1. amorphous form of Ga2O3, O atom (bonded to 3 Ga; 2.96 Å from the defect) at an O vacancy with one H 3.0 Å away (charge -1; as H on metal; the missing O was bonded to 3 Ga; the metals nearest to the vacant site are Ga at 1.5 Å, Ga at 1.8 Å, Ga at 2.3 Å, Ga at 3.2 Å and Ga at 3.5 Å): r²SCAN (remark: such values missed their lab check; a learned potential made the glass; metals trap two of the electrons) C_Q(¹⁷O) 5.93 MHz, electric field gradient asymmetry parameter 0.26
2. hexagonal molybdenum monophosphide (MoP) (#187), beryllium substitutional on phosphorus (BeP), rich limits from the elemental reference phases or the onset of spontaneous vacancy formation, neglecting secondary compound phases: r²SCAN (remark: not checked against measurements) solution energy of Be under Mo-rich conditions, relative to bulk Be 0.26 eV, solution energy of Be under P-rich conditions, relative to bulk Be 1.68 eV